Calculated properties

The (110) surface of Mo5Ir4Rh (P4/mmm) (7.7 Å film) was studied in r2SCAN meta-GGA, where its WF equals 4.67 eV.
Ge2Sb4STe7 (Pm, No. 6) was studied in HSE12s+SOC (remark: doubtful: the gap is so narrow that the bands may be crossed or inverted), where its computed E_g equals 0.07 eV.
Within r2SCAN meta-GGA, a neutral Nb-on-Zr antisite (site 3 of 3) in Zr6NbMoC8 (C2/m) (48-atom cell, from the pure elements) is found to have a formation enthalpy of 0.72 eV.
Within GAM, As_Mg in magnesium dicarbide (MgC2) (P42/mnm, No. 136) (1/16 substitution) is found to have a total magnetic moment per cell of 0.999 μB and a highest spin magnetic moment among all atomic sites of 0.353 μB.
Within v2-sregTM, Pb substituting for Sb in a sheet of GeSbTe3 (1 in 8) is found to have a N(E) within ~0.4 eV of E_F of 0.525 states/eV per atom.
A neutral Hf vacancy (site 2 of 2) in Hf3TaFe4 (P4/mmm) (32-atom cell, from the pure elements) was studied in PET-OMat-S (machine-learned potential), where its formation enthalpy equals 3.53 eV.
Within r2SCAN meta-GGA, Ag substituting for Ge in beta-MoGe2 (I4/mmm) (1 in 18) is found to have an a-axis lattice constant of 3.317 Å, a lattice parameter c of 8.293 Å, a mean dopant–neighbour distance over the 10 closest atoms of 2.761 Å and a volume change per atom of 1.089 %.
Within GGA-PBEsol, full-Heusler Ru2TiGe is found to have a N(E) within ~0.4 eV of E_F of 0.150 states/eV per atom.
AlKSeS (C2, No. 5) was studied in HSE06 hybrid DFT, where its average bond length from S to its 2 closest atoms equals 2.253 Å and its average bond length from Se to its 2 closest atoms equals 2.392 Å.
The (010) surface plane of Tl4SSe (C2/m, No. 12) (t_film = 4.4 Å) was studied in GGA-PBEsol, where its γ_surf equals 0.28 J/m².
The (100) surface plane of K2HOBr (P21/m, No. 11) (t_film = 19.0 Å) was studied in PBEsol+D3, where its E_vac − E_CBM equals 1.18 eV.
Within GGA-PBEsol, Sn7Ge3Si4 (Cm, No. 8) is found to have a N(E) within ~0.4 eV of E_F of 0.198 states/eV per atom.
Nb2PtRh5 (P4/mmm) (far pair) was studied in WC (remark: doubtful: the average over energy may be far from the value at the Fermi level itself, and can even change the other way), where its N(E) within ~0.4 eV of E_F equals 0.603 states/eV per atom.
Within r2SCAN meta-GGA, Li_Cu (8-fold site) in Sn4Cu3MgCa2 (C222, No. 21) (1/9 substitution) is found to have a N(E) within ~0.4 eV of E_F of 0.358 states/eV per atom.
Within r²SCAN+SOC, Cu8BaP4 (P-1, No. 2) is found to have a N(E) within ~0.4 eV of E_F of 0.302 states/eV per atom.
Within HSE03, the (110) surface plane of Ni4Pd (I4/m, No. 87) (t_film = 4.0 Å) is found to have a computed E_g of 0.00 eV.
Zr2PtGe (P21/m) was studied in r2SCAN meta-GGA, where its atomic volume equals 19.4 Å3/atom.
Within MGGAC, neutral H_i in Mn2BaAs2O (P4/mmm, No. 123) (24-atom simulation cell) is found to have a N(E) within ~0.4 eV of E_F of 0.357 states/eV per atom, a spin polarization around the Fermi energy of 6.87 %, a total magnetic moment per cell of 0.928 μB and a highest spin magnetic moment among all atomic sites of 3.899 μB.
Within optB88-vdW, the (100) surface plane of IrSrBN (P4/nmm, No. 129) (t_film = 16.9 Å) (remark: doubtful: it includes the strain energy of another functional's geometry) is found to have a γ_surf of 1.83 J/m².
Within GGA-PBEsol, InAl2N3 (Imm2) is found to have an atomic volume of 11.9 Å3/atom.
Within r2SCAN meta-GGA, In6PAs3Sb2 (P-4m2, No. 115) is found to have an a-axis lattice constant of 4.403 Å and a lattice parameter c of 18.67 Å.
Within GGA-PBEsol, neutral Zr_Mo (6-fold site) in MoZrN2 (P31m, No. 157) (36-atom supercell, referenced to the pure elements) is found to have a formation enthalpy of -2.41 eV.
The (101) surface plane of Co2BaN2 (I4/mcm, No. 140) (t_film = 7.5 Å) was studied in GGA-PBEsol, where its WF equals 3.49 eV.
The (10-10) surface plane of ZrTl2F6 (P-3m1, No. 164) (t_film = 5.3 Å) was studied in GGA-PBEsol, where its computed E_g equals 5.27 eV.